Computed values

Task: estimate the r²SCAN on HSE06 geometries result for a Pd substitutional on In (Pd_In) in bixbyite indium(III) oxide (charge 0, spin 1/2, on the In site with 6 O at a mean 2.18 Å, about Ci symmetry, nucleus: In with 6 O at 2.14 to 2.24 Å, 3.35 Å from the atom with the most spin, mean of 2 alike, the higher in axial coupling's size of 2 such) (remark: the sign means little, as η is near 1).
Answer: quadrupole coupling eQVzz/h of ¹¹⁵In -71.1 MHz

Task: estimate the RPBE//rev-vdW-DF2 result for an ethylcyclopentadienyl adlayer on the mixed Al/Ru-terminated RuAl(110) surface (surface cell area 1.77 nm²) (remark: not checked against measurements; a forced packing, past saturation).
Answer: mean formation energy per adsorbate (4.5 per nm², against CH4(g) and H2(g)) 9.02 eV

Task: estimate the r²SCAN + a Boltzmann size-effect model result for Ta3B4 in Immm ((001) surface orientation, in-plane transport direction orthogonal to [100], no grain boundaries, purely diffuse surface scattering) (remark: not checked against measurements; its bulk resistivity comes from a calculation that missed its lab check).
Answer: thin-film resistivity at 295 K (5 nm thick) 18.5 μΩ cm, thin-film resistivity at 295 K (10 nm thick) 14.5 μΩ cm and thin-film resistivity at 295 K (20 nm thick) 12.2 μΩ cm

Task: estimate the ωB97M-V/SMD//B3LYP-D4 with 12 explicit outer waters result for [Ru(CH2N5)(CH3N5)(OH)2(H2O)2]⁰(aq) (octahedral, doublet, ligand bound by 2 ring N, protonated at ring N; ligand, in any protonation state: 5-aminotetrazolate).
Answer: total intrinsic atomic orbital charge on the outer waters -0.09 e

Q: What does RPBE give for diffusion of the pair of substitutional Ti and a vacancy on Si sites along the (114)[1-10] symmetric tilt grain boundary in C11b WSi2 (remark: not checked against measurements)?
A: The segregation energy from the same defect in bulk WSi2 (negative if bound) is -2.56 eV.

Task: estimate the r²SCAN ΔSCF on r²SCAN+rVV10 geometries result for an F atom (bonded to C; F-C 1.32 Å; one of 2 alike) of intact adsorbed hexafluoroacetylacetone (enol) on hydroxylated m-HfO2(001) at a bridging OH coverage of 7.6 nm⁻² (surface coverage 0.95 nm⁻²) (remark: not checked against measurements; at best metastable, as a reacted form is lower).
Answer: core-level F 1s binding-energy shift (relative to F bonded to C in gaseous Hhfac, F-C 1.35 Å) -0.77 eV, initial-state part of the F 1s shift (relative to F bonded to C in gaseous Hhfac, F-C 1.35 Å) 0.22 eV and final-state (screening) part of the F 1s shift (relative to F bonded to C in gaseous Hhfac, F-C 1.35 Å) -0.99 eV

Q: What does r²SCAN+rVV10 give for a Si dangling bond (backed by two Si and one Ge) near the interface of HfO2/SiO2 on Si0.75Ge0.25(001) strained to Si (0.4 Å into the Si0.75Ge0.25 from interface 1, the upper (001) face of Si0.75Ge0.25 against SiO2, total charge 0, reaction: Si• + HF → Si-F + H) (remark: one path at one site in one model; not checked against measurements)?
A: The reaction energy from separated reactants to separated products is 0.15 eV.

Task: estimate the r²SCAN on HSE06 geometries result for Ti on Hf's site next to a vacancy of O in HfSiO4 in I41/amd (charge +1, spin 1/2, about Cs symmetry, nucleus: O with 1 Si at 1.65 Å, 1 Hf at 2.19 Å and 1 Ti at 2.19 Å, 2.19 Å from the atom with the most spin) (remark: the sign means little, as η is near 1).
Answer: quadrupole coupling eQVzz/h of ¹⁷O 3.50 MHz

Q: What does r2SCAN give for F at the (10-13)[1-210] symmetric tilt grain boundary in hcp Ru (substituting on the most compressed Ru site, one solute atom per 0.67 nm²) (remark: this method missed its lab check)?
A: The segregation energy from a substitutional site in bulk Ru (negative if bound) is -0.51 eV.

Task: estimate the PW6B95-D3(BJ)//ωB97X-D3(BJ) result for the gas-phase protolysis Mo(OH)2Cl3 + H2O → Mo(OH)3Cl2 + HCl (remark: the same calculation in ωB97M-V missed its lab check on transition metals' reaction enthalpies).
Answer: reaction enthalpy at 298 K 10.9 kJ/mol

Q: What does HSE06 give for Ge on Al's site next to Ti on Al's site in wurtzite AlN in P63mc (in its lowest form at each charge) (remark: the pair may not be bound; its two charges lie on unlike sites or axes; not checked against measurements)?
A: The transition level above valence band (+2/+1) is 2.89 eV, the pressure coefficient of the transition level's height above the valence band (+2/+1) is 9 meV/GPa and the pressure coefficient of the transition level's depth below the conduction band (+2/+1) is 35 meV/GPa.

Q: What does HSE06 give for a near-interface O vacancy in a-Al2O3/β-Ga2O3(-201) (3-coordinated site (all Al) in amorphous Al2O3, 3.4 Å away from interface 1) (remark: one site in one model; one charge is only metastable; a lower structure may be missing; this method missed its lab check)?
A: The transition level above valence band of β-Ga2O3 (+2/+1) is 4.49 eV, the transition level below conduction band of β-Ga2O3 (+2/+1) is -0.29 eV, the transition level above valence band of amorphous Al2O3 (+2/+1) is 3.81 eV and the transition level below conduction band of amorphous Al2O3 (+2/+1) is 1.63 eV.

Task: estimate the r²SCAN+rVV10 result for GaN(0001):F (3 F per 4 top Ga) + 1.0 HF nm⁻² (1.05 nm² surface cell) (remark: the polar slab has an unscreened field).
Answer: number of broken back bonds in the cell 0

Q: What does PBEsol on HSE06 geometries give for a Ni interstitial defect (Ni_i) in α-aluminum oxide (charge +2, spin 1, about S6 symmetry, nucleus: Ni with 6 O at 1.97 Å and 2 Al at 2.24 Å, part of the defect and with the most spin)?
A: The net spin on the atom (in its Voronoi cell) is 1.448 electrons.

Q: What does RPBE give for S at the Σ9 (114)[1-10] symmetric tilt grain boundary in fcc Rh (0.82 solute atoms per nm²) (remark: the same calculation in r2SCAN missed its lab check)?
A: The segregation energy from its most stable site in bulk Rh (negative if bound) (most stable site) is -0.87 eV.

Task: estimate the optB88-vdW//rev-vdW-DF2 result for the reaction Al(CH3CH(CH2)CH3)(dmap)* → Al(CH3CH(CH2)CH3)* + dmap* on Al/Cu-terminated η2-CuAl(001) (axes b < c < a) (dmap: 1-dimethylamino-2-propoxide) (remark: the same calculation in rev-vdW-DF2 missed its lab check; DFT didn't follow the whole path).
Answer: activation barrier from the adsorbed reactant 1.41 eV

Q: What does rev-vdW-DF2 give for the band of the rock of GeH2 bonded to Ge (mixed with the rock of GeH2 bonded to two Ge; one mode per cell) at the reacting site after the step Ge2H6(g) → Ge2H5* + H* (at neighbouring atoms of two dimers in one row (bare Si and bare Ge)) on pristine Si(001)(2×1) (cell area 2.4 nm²) (remark: not checked against measurements; the product may have lower forms)?
A: The infrared intensity (per cell, field normal to the surface) is 0.0 km/mol.

Task: estimate the HSE06 result for a La substitutional on Zr paired with an Al substitutional on Zr (La_Zr–Al_Zr) in monoclinic zirconium dioxide in P21/c (charge -1, spin 1/2, about C1 symmetry, nucleus: O with 1 O at 2.12 Å and 3 Zr at 2.13 to 2.17 Å, 2.12 Å from the atom with the most spin) (remark: this charge is never the stable one).
Answer: principal ¹⁷O hyperfine value (smallest in size) 2.87 MHz, principal ¹⁷O hyperfine value (middle in size) 3.20 MHz, principal ¹⁷O hyperfine value (largest in size) -228 MHz and core-polarization part of the isotropic ¹⁷O hyperfine coupling 66.2 MHz

Q: What does BEEF-vdW on rev-vdW-DF2 geometries give for an ordered monolayer of the carboxylic acid C13H26O2 (R-COOH → RCOO* + ½ H2, R = dodecyl) on pristine Ni(111) (grafting density 3.85 molecules/nm², 1 per simulation cell) (remark: not checked against measurements)?
A: The reaction energy per molecule (from the uncoated surface and the gas, negative if favourable) is -1.37 eV and the work function of the uncoated surface is 5.28 eV.

Task: estimate the r²SCAN + T-matrix and Boltzmann transport result for a N interstitial defect (N_i) in monoclinic gallium(III) oxide (neutral defect, S = 1/2, concentration 1 × 10²⁰ cm⁻³, directionally averaged) (remark: this method missed its lab check; leaves out scattering by the defect's spin or reorientation).
Answer: lattice thermal conductivity at 200 K 26.3 W/(m K), lattice thermal conductivity at 400 K 12.3 W/(m K) and lattice thermal conductivity at 600 K 8.13 W/(m K)

Task: estimate the HISS result for N replacing O near the interface of an amorphous Al2O3 layer on amorphous InGa3Zn2O8 (mixed Al/Ga coordination (2 Al, 1 Ga), 1.8 Å inside a-Al2O3 from interface 1) (remark: one site in one model; includes a wider rearrangement of the stack; the same calculation in HSE06 missed its lab check).
Answer: effective correlation energy U (charge +1) -0.17 eV

Task: estimate the DD-r²SCAN + one-dimensional multiphonon theory with HSE06 coupling result for a Mg substitutional on Sn (Mg_Sn) in cassiterite (stannic oxide) (spin magnetic moments of 1 and 0 μB in charge states -1 and -2, respectively) (remark: the carrier changes its orbital on the way; from an extrapolated curve; near or past the s-wave limit, so it only shows fast capture; such values missed their lab check badly, and real capture can be far faster).
Answer: direct multiphonon capture cross-section at 300 K (hole capture at charge -2) 3.6e-13 cm²

Q: What does HSE06 on r²SCAN geometries give for a Zn atom (bonded to 3 O and 1 H; to 4 O without the defect; 1.59 Å from the defect) at an O vacancy holding two H (charge 0; as two H on metals; the missing O was bonded to 4 Zn; nearest metals Zn at 1.6 Å, Zn at 2.1 Å, Zn at 2.1 Å, Zn at 2.7 Å and Zn at 3.5 Å) in amorphous Ga-Zn-O with Ga:Zn = 1:5 (remark: such values missed their lab check; a learned potential made the glass; includes a lasting rearrangement of the glass)?
A: The quadrupole coupling C_Q of ⁶⁷Zn is -22.0 MHz.

Task: estimate the rev-vdW-DF2 on r²SCAN+rVV10 geometries result for one NO molecule in amorphous porous organosilicate (SiCOH) with a 2:3 molar ratio of methyl groups to silicon (Si27C18O45H54 structural model) (one amorphous cell, at the diffusion path's bottleneck, nearest atom 2.66 Å from its center in the gas-free matrix, minimum penetrant–matrix distance N–H 2.71 Å) (remark: not checked against measurements; the glass is a bond-switching model; the search can miss sites where the gas takes an electron or reacts; the top is approximate, as no saddle converged).
Answer: barrier to permeation (highest point of the easiest path through the glass, relative to the free gas) -0.19 eV and barrier to diffusion (highest point of the easiest path through the glass, relative to the lowest site) 0.05 eV